Simulation summary

Calculations on barium selenide (BaSe) in I4/mmm, tetragonal (ε_biaxial = -0.75%, strain plane (001)) with GGA-PBEsol yield a cell parameter a of 4.617 Å and a cell length c of 6.575 Å.
Calculations on a sulfur-on-nitrogen substitution in willemite-II silicon nitride (site fraction 1/16) with GGA-PBE yield a cell parameter a of 6.608 Å, a mean dopant–neighbour distance over the 3 closest atoms of 2.140 Å and a ΔV_atom/V_atom of 4.647 %.